| crystal | space group | functional | result |
|---|---|---|---|
| Ag2PbGeF8 | P2/m, monoclinic | r2SCAN shifted to the HSE06 gap | refractive index at 26° from [001] at a wavelength of 589 nm 1.65; refractive index for 589 nm light polarised parallel to the b-axis 1.66; refractive index at 589 nm for light polarized at 34° to a 1.69 |
| Ce2O2Te | I4/mmm, tetragonal | r2SCAN shifted to the HSE06 gap | ordinary refractive index at 589 nm 2.48; refractive index for 589 nm light polarised parallel to the c-axis 2.43 |
| NaEuAsS4 | Ama2, orthorhombic | r2SCAN shifted to the HSE06 gap | real part of the refractive index for E ∥ a at 589 nm 1.62; refractive index for 589 nm light polarised parallel to the b-axis 1.59; refractive index for 589 nm light polarised parallel to the c-axis 1.78 |
| RbLiTeO3·2H2O | P1, triclinic | r2SCAN shifted to the HSE06 gap | refractive index at 589 nm for light polarized at 24° to a 1.61; refractive index at 12° from [001] at a wavelength of 589 nm 1.67; refractive index n for 589 nm light polarised nearly perpendicular to (010) 1.69 |
| AgHgSBr | Pmma, orthorhombic | r2SCAN+rVV10 shifted to the HSE06 gap | real part of the refractive index for E ∥ a at 589 nm 2.49; refractive index for 589 nm light polarised parallel to the b-axis 2.38; refractive index for 589 nm light polarised parallel to the c-axis 2.50 |
| ScWO4 | Cmmm, orthorhombic | r2SCAN+U shifted to the HSE06 gap | real part of the refractive index for E ∥ a at 589 nm 2.59; refractive index for 589 nm light polarised parallel to the b-axis 2.25; refractive index for 589 nm light polarised parallel to the c-axis 2.46 |
| BaNb(PO4)2 | C2/m, monoclinic | r2SCAN shifted to the HSE06 gap | refractive index at 28° from [001] at a wavelength of 589 nm 1.73; refractive index n for 589 nm light polarised nearly perpendicular to (010) 1.77; refractive index at 589 nm for light polarized at 33° to a 1.80 |
| LuCmTe3 | Cmcm, orthorhombic | r2SCAN+rVV10 shifted to the HSE06 gap | real part of the refractive index for E ∥ a at 589 nm 3.67; refractive index for 589 nm light polarised parallel to the b-axis 3.61; refractive index for 589 nm light polarised parallel to the c-axis 3.57 |
| Li8CeS6 | R-3 | r2SCAN shifted to the HSE06 gap | ordinary refractive index at 589 nm 2.30; refractive index for 589 nm light polarised parallel to the c-axis 2.35 |
| C10H11Br3N4NiO | P-1 | r2SCAN+rVV10 shifted to the HSE06 gap | refractive index at 23° from [001] at a wavelength of 589 nm 1.63; refractive index n at 30° from [010] (λ = 589 nm) 1.88; refractive index at 589 nm for light polarized at 29° to a 1.97 |
| C16H14O6 | Pba2 | r2SCAN+rVV10 shifted to the HSE06 gap | real part of the refractive index for E ∥ a at 589 nm 2.09; refractive index for 589 nm light polarised parallel to the b-axis 2.18; refractive index for 589 nm light polarised parallel to the c-axis 1.71 |
| Cs2NaMg2H7 | I4/mmm, tetragonal | r2SCAN+rVV10 shifted to the HSE06 gap | ordinary refractive index at 589 nm 1.91; refractive index for 589 nm light polarised parallel to the c-axis 1.88 |
| PrB3O6 | C2/c | r2SCAN shifted to the HSE06 gap | refractive index at 12° from [001] at a wavelength of 589 nm 1.70; refractive index at 589 nm for light polarized at 49° to a 1.77; refractive index for 589 nm light polarised parallel to the b-axis 1.78 |
| LiIn2VCl5 | Cmc21 | r2SCAN+U+rVV10 shifted to the HSE06 gap | real part of the refractive index for E ∥ a at 589 nm 2.38; refractive index for 589 nm light polarised parallel to the b-axis 2.13; refractive index for 589 nm light polarised parallel to the c-axis 2.13 |
| SrTeS3 | Pnma, orthorhombic | r2SCAN+rVV10 shifted to the HSE06 gap | real part of the refractive index for E ∥ a at 589 nm 2.63; refractive index for 589 nm light polarised parallel to the b-axis 2.89; refractive index for 589 nm light polarised parallel to the c-axis 2.80 |
| Mg2HfO4 | C2/m | r2SCAN shifted to the HSE06 gap | refractive index at 589 nm for light polarized at 23° to a 1.72; refractive index at 40° from [001] at a wavelength of 589 nm 1.81; refractive index for 589 nm light polarised parallel to the b-axis 1.83 |